hybrid DFT (HSE06) run on monoclinic RbSbO2 (C2/c, No. 15) finished: calculated energy gap = 3.3 eV
PET-MAD-S 1.6 (machine-learned potential) run on monoclinic Hg6SeSTe4 (Cm, No. 8) finished: aggregate shear-wave velocity VS = 1.277 km s⁻¹, Debye temperature from elastic constants = 133.8 K
hybrid DFT (HSE06) run on rhombohedral Ba2SrB2O6 (R-3m, No. 166), yttrium substituting for strontium (Y_Sr), 1 out of 4 finished: calculated widest band gap in the vicinity of the Fermi level = 4.994 eV, calculated occupied-unoccupied gap = 0.000 eV
PET-OMat-S (machine-learned potential) run on trigonal Cs2MgFeH6 (P-3m1, No. 164) finished: C44 = 1.05 GPa, maximum zone-centre phonon frequency ω_max of the modelled cell = 1562 cm^-1, Poisson's ratio from the Hill-averaged bulk and shear moduli = 0.314, longitudinal sound velocity vl (polycrystalline) = 2.938 km s⁻¹, aggregate shear-wave velocity VS = 1.531 km s⁻¹, Debye temperature from elastic constants = 198.2 K
OFR2 run on Ca4MgNbO6 (C2/m) (remark: doubtful: it includes the strain energy of another functional's geometry) finished: mixing energy relative to Mg5NbO6 and Ca5NbO6 in the C2/m structure = 20.08 meV atom⁻¹
DFT (r2SCAN) run on Nb5Si3 (P63/mcm), Cd substituting for Nb (8-fold site), 1 in 20 finished: a = 7.552 Å, c-axis lattice parameter = 5.285 Å, average nearest-neighbor distance at the 8-coordinate dopant site = 2.717 Å, per-atom volume change ΔV/V0 = 0.516 %
DFT (r2SCAN) run on orthorhombic Y4CuSn8 (Pmm2, No. 25), lutetium substituting for yttrium (Lu_Y) (site 2 of 4), 1 out of 8 finished: a = 4.318 Å, lattice parameter b = 4.389 Å, c-axis lattice parameter = 17.25 Å, average nearest-neighbor distance at the 10-coordinate dopant site = 3.215 Å, per-atom volume change ΔV/V0 = -0.586 %
DFT (LDA) run on cubic ZrPtZn2(110) surface (F-43m, No. 216), 6.7 Å thick finished: work function = 3.9 eV
DFT (PBEsol) run on MnFe3Ni3 (R3m), Pt substituting for Ni (site 1 of 3), 16.7% Pt (remark: doubtful) finished: density of electronic states g(E) within roughly 0.4 eV on either side of the Fermi level = 1.383 states/eV per atom, spin polarization around the Fermi energy = -23.22 %, net spin magnetization integrated over the cell = 12.24 μB, highest spin moment of any atom = 2.498 μB
DFT (LDA) run on cubic potassium hexabromoiridate(IV), (111) surface plane, 5.9 Å thick finished: work function = 6.0 eV
DFT (PBEsol) run on rhombohedral Ca3Ni8In (R3m, No. 160), manganese substituting for nickel (Mn_Ni) (site 3 of 4), dopant: Mn, 12.5% finished: density of electronic states g(E) within roughly 0.4 eV on either side of the Fermi level = 0.770 states/eV per atom, spin polarization around the Fermi energy = -8.13 %, net spin magnetization integrated over the cell = 4.033 μB, highest spin moment of any atom = 3.181 μB
DFT (PBEsol) run on MgCu2Se2, (11-20) surface slab, thickness ≈ 8 Å, indices referred to the ordered cell finished: a = 6.778 Å, lattice parameter b = 7.025 Å, avg. NN distance rNN = 2.422 Å, thickness t measured between outermost atomic centres = 6.356 Å
HSE06+D3 run on orthorhombic ScTeI (Pmmn, No. 59), 2D sheet, 1-layer slab (remark: doubtful) finished: electron effective mass m* = 0.46 mₑ
DFT (r2SCAN) run on cubic ZnCuAl4O8 (F-43m, No. 216) finished: net magnetization = 0.1 Bohr magnetons per atom
PET-MAD-S 1.6 (machine-learned potential) run on HfSnTe4 (Cmc21), neutral Hf vacancy, 36-atom cell, from the pure elements (remark: doubtful: it includes the strain energy of another functional's geometry) finished: ΔEf = 4.2 eV
vdW-DF2 run on trigonal K3Na3Bi2(11-20) surface (P3m1, No. 156), 14.1 Å thick (remark: doubtful: it includes the strain energy of another functional's geometry) finished: surface energy = 0.3 J/m2
DFT (r2SCAN) run on V3Mo, (100) surface slab, ~9 Å slab cut parallel to {100} of the cubic parent structure, with Ta occupying the outermost V sites finished: density of electronic states g(E) within roughly 0.2 eV on either side of the Fermi level = 1.113 states/eV per atom
hybrid DFT (HSE06) run on tetragonal Si5C (P-4m2, No. 115), neutral silicon vacancy (V_Si) (site 3 of 6), 48-atom supercell (remark: doubtful) finished: density of electronic states g(E) within roughly 0.4 eV on either side of the Fermi level = 0.098 states/eV per atom
DFT (PBEsol) run on tetragonal MnGaGe (P4/nmm, No. 129), iron substituting for manganese (Fe_Mn), 1 out of 8 finished: density of electronic states g(E) within roughly 0.4 eV on either side of the Fermi level = 0.561 states/eV per atom, spin polarization around the Fermi energy = -40.58 %, net spin magnetization integrated over the cell = 11.48 μB, highest spin moment of any atom = 1.907 μB
DFT (PBEsol) run on orthorhombic sodium peroxide(100) surface (Immm, No. 71), 12.5 Å thick finished: surface energy = 0.6 J/m2
DFT (PBEsol) run on Pb3SnS2Se2 (P4/mmm), (110) surface, 14.9 Å film finished: surface energy = 0.3 J/m2
DFT (LDA) run on Mg3AuZn2 (P4/mmm), Al substituting for Zn, 1 in 8 finished: density of electronic states g(E) within roughly 0.4 eV on either side of the Fermi level = 0.291 states/eV per atom
hybrid DFT (HSE06) run on trigonal Ca2RuZn6 (P-3m1, No. 164) (remark: doubtful: it includes the strain energy of another functional's geometry) finished: E_f = -0.2 eV/atom
hybrid DFT (HSE06) run on Zr3PdPt3As4 (Cm) finished: average distance between Pt and its 7 nearest neighbours = 2.626 Å, average distance between Pd and its 7 nearest neighbours = 2.632 Å
DFT (r2SCAN) run on orthorhombic ZrTiGe (Ima2, No. 46) finished: density = 6.439 g/cm3, avg. NN distance rNN = 2.711 Å, a = 5.255 Å, lattice parameter b = 6.455 Å, c-axis lattice parameter = 6.438 Å, average distance between Zr and its 15 nearest neighbours = 3.150 Å
DFT (PBEsol) run on Hf2TiNi2 (C2/m), Pd substituting for Ni, 1 in 14 finished: density of electronic states g(E) within roughly 0.4 eV on either side of the Fermi level = 1.044 states/eV per atom
HISS run on orthorhombic HfTiSe4(110) surface (Imma, No. 74), 5.2 Å thick finished: calculated energy gap = 1.8 eV
HSE06+D3 run on rhombohedral Zn2SnGeS6 (R3, No. 146) finished: calculated energy gap = 2.0 eV
N12-SX run on NaBaAgSnSe4 (I-4), (100) surface, 3.7 Å film finished: CBM depth below vacuum = 3.4 eV
DFT (r2SCAN) run on trigonal YHf2N3 (P-3m1, No. 164) finished: density of electronic states g(E) within roughly 0.2 eV on either side of the Fermi level = 0.239 states/eV per atom
PET-OMAD-S (machine-learned potential) run on tetragonal MoCu(110) surface (P4/mmm, No. 123), 3.6 Å thick finished: surface energy = 2.1 J/m2
PBEsol+DMFT run on tetragonal HfPt2Ni (P4/mmm, No. 123) finished: largest long-lived d-shell local moment in the paramagnetic state = 0.032 μB, largest instantaneous d-shell moment m_inst = 1.006 μB